Computed values

According to r²SCAN+rVV10, the reaction Si-O + HF → Si-F + H-O of one molecule with one Si-O bond in amorphous Si2N2O (at one 1.61 Å bond picked as typical, with the attacked Si bonded to 3 O and 1 N, and the leaving O to 2 Si at an angle of 122° to the bond) (remark: barely checked against measurements; a learned potential made the glass; other bonds change too; probably about 0.2 eV too low, to judge by coupled cluster on molecules; the highest of 2 saddles; the attacked bond doesn't fully break) has a reaction barrier measured from the free molecule and the empty glass of 1.31 eV and an Ea (from the molecule's lowest state next to the bond) of 1.74 eV.
At the rev-vdW-DF2 level, the reaction N2H4* + O* → NH2NH* + OH* on Ru(0001) precovered with 5.9 O per nm² (periodic surface cell of 1.02 square nanometres) (remark: this method missed its lab check on clean surfaces' barriers) shows an activation barrier for the back reaction starting from separately adsorbed products of 0.50 eV and a TS energy shift, covered minus clean surface, gas-referenced of 0.37 eV.
According to r²SCAN on r²SCAN+rVV10 geometries, a C atom (in a molecule with no bond to the surface; bonded to 3 H and C) of intact adsorbed acetic acid on hydroxylated α-Al2O3(0001) slab carrying 15.3 bridging OH groups per square nanometer of surface (adsorbed at a surface density of 0.73 × 10¹⁴ per cm²) has a ground-state Bader charge of C of -0.01 e, a net Bader charge of the core-ionized carbon atom, core-hole charge included of -1.10 e and a screening electrons gained by the adsorbate with the core hole (Bader count, which overstates charge transfer) of 0.07.
At the HSE06 on r²SCAN+rVV10 geometries level, an unsupported (001) nanosheet comprising 2 cationic layers of m-HfO2 (P21/c) (clean slab) (remark: not checked against measurements; it may have no barrier to the lower form; only metastable; the k-mesh can miss a band edge) shows an electron affinity (EA) from the bulk conduction band minimum, higher-vacuum-level face of 2.50 eV and an E_vac − E_CBM(bulk) at the face with the lower vacuum level of 2.49 eV.
At the ωB97M-V without VV10//ωB97X-D3(BJ) level, gaseous Ti(GeH3)Cl3 (name: trichloro(germyl)titanium) shows a net dipole moment of 0.24 D.
At the r²SCAN+rVV10 level, a free-standing (100) slab of tetragonal (P42/nmc) Hf0.5Zr0.5O2 with 5 cation layers (3.6 x 3.6 x 5.2 Å reference cell for hkl, interleaved Hf and Zr planes, uncovered surfaces) (remark: not checked against measurements) shows a σ_surf along the 5.18 Å cell vector (tension-positive convention) of -0.11 N/m, a surface stress τ transverse to the 5.18 Å unit-cell edge (τ > 0 tensile) of 7.08 N/m and a shear surface stress along the 5.18 Å cell edge (absolute value) of 0.02 N/m.
According to scalar-relativistic r²SCAN, the oxygen–yttrium neutral-atom pair in isolation (lowest state found, impact parameter b = 0, vs. Ecm) (remark: not checked against measurements) has a distance of closest approach r0 at E = 1 eV of 1.317 angstrom, a distance of closest approach r0 at E = 3 eV of 1.280 angstrom, a distance of closest approach r0 at E = 10 eV of 1.187 angstrom, a distance of closest approach r0 at E = 30 eV of 1.039 angstrom, a distance of closest approach r0 at E = 100 eV of 0.839 angstrom and a distance of closest approach r0 at E = 300 eV of 0.644 angstrom.
At the RPBE on rescaled r²SCAN geometries level, N at a vacancy trap on the Sc sublattice of scandium trialuminide (Al3Sc) (space group Pm-3m) (N coordinated by 4 Al and 1 Sc, vacancy formation energy included, N referenced to N2 gas and removed Sc to elemental Sc) (remark: not checked against measurements) shows a solution energy E_sol excluding zero-point energy of 1.83 eV and a solution energy including r2SCAN zero-point energy of 1.84 eV.